Calculated properties

We ran r²SCAN on CoRh2Te2 in Ibam and found that its nearest neighbours (Co–Te) is 2.51 Å and its nearest neighbours (Rh–Te) is 2.58 Å.
We ran r2SCAN+U+rVV10 on Tl2CaMnBr6 in R-3 and found that its field gradient Vzz (Tl) is 6.85 ×10²¹ V/m², its field gradient's asymmetry (Tl) is 0.00, its field gradient Vzz (Ca) is 0.77 ×10²¹ V/m², its field gradient's asymmetry (Ca) is 0.00, its quadrupole coupling size (Ca) is 0.758 MHz and its highest NQR line (Ca) is 0.162 MHz.